At the rev-vdW-DF2 level, Rh3MnTi4 (space group P4/mmm) (remark: doubtful: the cells may differ in a second way, such as a distortion that only some of them made, so their differences needn't come from the stated change) shows an electronic DOS in a window of about ±0.4 eV centered on the Fermi energy of 0.877 states/eV per atom.
At the LDA level, a neutral In vacancy (site 1 of 5) in In12GaSn3 (space group P4/mmm) (32-atom cell) shows an electronic DOS in a window of about ±0.4 eV centered on the Fermi energy of 0.504 states/eV per atom.
At the LDA level, a neutral vacant Zn site (11-fold site) in Zn6Cu5 (space group Immm) (supercell size: 33 atoms) shows an electronic DOS in a window of about ±0.4 eV centered on the Fermi energy of 0.263 states/eV per atom.
According to HSE06, Co substituting for Rh (site 1 of 2) in Ca2Rh4NiB4 (space group Fmmm) (1 in 12) (remark: doubtful: the average over energy may be far from the value at the Fermi level itself, and can even change the other way) has an electronic DOS in a window of about ±0.4 eV centered on the Fermi energy of 0.110 states/eV per atom.
At the PBEsol level, Ta replacing Sc in NiPt9Sc2 (space group P4/mmm) (1/4 substitution) shows an electronic DOS in a window of about ±0.4 eV centered on the Fermi energy of 0.946 states/eV per atom and a spin polarisation of the electronic states near the Fermi level of -16.15 %.
According to SOGGA11, a neutral vacant Co site in Co3ZrSi2 (space group P6/mmm) (supercell size: 36 atoms) has an electronic DOS in a window of about ±0.4 eV centered on the Fermi energy of 0.719 states/eV per atom.
According to PBEsol, neutral Ga on the Ti site (site 2 of 3) in Ga6VTi5 (space group Immm) (supercell size: 36 atoms) has an electronic DOS in a window of about ±0.4 eV centered on the Fermi energy of 0.655 states/eV per atom.
According to r²SCAN, a neutral Sn-on-Ag antisite in LaAg4Sn (space group F-43m) (24-atom cell) has an electronic DOS in a window of about ±0.4 eV centered on the Fermi energy of 0.468 states/eV per atom.
According to rVV10, Ga replacing W (site 2 of 3) in W3TaSe6Te2 (space group Pmm2) (1/6 substitution) has an electronic DOS in a window of about ±0.4 eV centered on the Fermi energy of 0.524 states/eV per atom.
According to MS-B86bl, Sc2ZrAl5 (space group I4/mmm) has an electronic DOS in a window of about ±0.4 eV centered on the Fermi energy of 0.492 states/eV per atom.
At the N12 level, a neutral Ga vacancy (6-fold site) in Pt6Ga8Si (space group R-3) (30-atom cell) shows an electronic DOS in a window of about ±0.4 eV centered on the Fermi energy of 0.236 states/eV per atom.
According to r²SCAN+D4, In3La9N2 (space group P-3m1) has an electronic DOS in a window of about ±0.4 eV centered on the Fermi energy of 0.805 states/eV per atom.
At the r²SCAN level, Zn replacing Pt (site 2 of 4) in Pt9NbZr2 (space group P4/mmm) (1/18 substitution) (remark: doubtful: the average over energy may be far from the value at the Fermi level itself, and can even change the other way) shows an electronic DOS in a window of about ±0.4 eV centered on the Fermi energy of 0.759 states/eV per atom.
According to PBEsol, Si substituting for Ga in VNiGa (space group P-6m2) (1 in 12) has an electronic DOS in a window of about ±0.4 eV centered on the Fermi energy of 1.000 states/eV per atom.
At the r²SCAN+rVV10 level, a neutral vacant Ni site in Al9Cu2Ni2Pt2 (space group P-3m1) (supercell size: 45 atoms) shows an electronic DOS in a window of about ±0.4 eV centered on the Fermi energy of 0.217 states/eV per atom.
At the BEEF-vdW level, NiBi (space group Cmcm) shows an electronic DOS in a window of about ±0.4 eV centered on the Fermi energy of 0.637 states/eV per atom.
At the r²SCAN level, neutral Ti on the Hf site in Ti3WHfC5 (space group R3m) (supercell size: 40 atoms) shows an electronic DOS in a window of about ±0.4 eV centered on the Fermi energy of 0.233 states/eV per atom.
At the WC level, a neutral native N interstitial in ordered Hf0.5Ti2.5NbN4 (space group I4/mmm) (supercell size: 32 atoms) shows an electronic DOS in a window of about ±0.4 eV centered on the Fermi energy of 0.402 states/eV per atom.
At the PBEsol level, Zn substituting for Sn in Ti3Sn (space group Pm-3m) (1 in 8) shows an electronic DOS in a window of about ±0.4 eV centered on the Fermi energy of 1.419 states/eV per atom.
At the OFR2 level, a neutral Sc-on-Bi antisite in Sc3P2Bi (space group P63/mmc) (36-atom cell) shows an electronic DOS in a window of about ±0.4 eV centered on the Fermi energy of 0.455 states/eV per atom.
According to HSE06, neutral Mo on the Al site (next to 7 Mo and 5 Nb) in Al2Pt2Mo7Nb5 (space group Pm) (supercell size: 32 atoms) has an electronic DOS in a window of about ±0.4 eV centered on the Fermi energy of 0.691 states/eV per atom.
According to r²SCAN, Cu10MgSr (space group Pmmm) has an electronic DOS in a window of about ±0.4 eV centered on the Fermi energy of 0.320 states/eV per atom.
At the r²SCAN level, Se substituting for Br in Cs2VBr6 (space group Fm-3m) (1 in 24) (remark: doubtful: the cells may differ in a second way, such as a distortion that only some of them made, so their differences needn't come from the stated change) shows an electronic DOS in a window of about ±0.4 eV centered on the Fermi energy of 0.263 states/eV per atom, a spin polarisation of the electronic states near the Fermi level of 59.41 % and a maximum local spin moment of 1.081 μB.
According to vdW-DF3-opt2, Bi replacing Ir in IrNb3 (space group Pm-3n) (1/8 substitution) has an electronic DOS in a window of about ±0.4 eV centered on the Fermi energy of 0.845 states/eV per atom.